Computed values

According to r2SCAN, a Cl(O)-C(Al) pair in α-Al2O3 (charge-state-specific ground-state geometry) (remark: not checked against measurements) has a relaxation volume (charge +1, Fermi level at the valence band top) of 10.8 Å³ and a relaxation volume (charge +1, Fermi level at the conduction band bottom) of 18.7 Å³.